Simulation summary

[r2SCAN+rVV10] triclinic lanthanum tungsten oxide LaWO5 (P-1): net magnetization = 0.0 μB/atom
[r2SCAN+U] orthorhombic gold vanadium oxide AuV3O6 (Pmn2_1) (remark: the magnetic order is undecided): net magnetization = 0.3 μB/atom
[r2SCAN+rVV10] orthorhombic V-Bi compound VBi3 (Cmce): net magnetization = 0.0 μB/atom
[r²SCAN] triclinic tantalum rhodium germanide TaRh3Ge3 (P1): net magnetization = 0.0 μB/atom
[r²SCAN] CrNb9O6 (P4mm): net magnetization = 0.0 μB/atom
[r2SCAN+U] Sr2LaCoO5 (Fmmm): net magnetization = 0.0 μB/atom
[r²SCAN] tetragonal thallium yttrium niobium oxide TlYNbO2 (I4/mmm): net magnetization = 0.0 μB/atom
[r²SCAN] triclinic Cu5C2S (P-1): net magnetization = 0.0 μB/atom
[r2SCAN+rVV10] orthorhombic NiSi2Se5F (Cmmm): net magnetization = 0.0 μB/atom
[r²SCAN] trigonal iridium zinc carbide IrZn4C3 (P-3): net magnetization = 0.0 μB/atom
[r²SCAN] orthorhombic gallium hafnium nitride GaHf3N5 (Cmcm): net magnetization = 0.0 μB/atom
[r2SCAN+rVV10] tetragonal MgF2: net magnetization = 0.0 μB/atom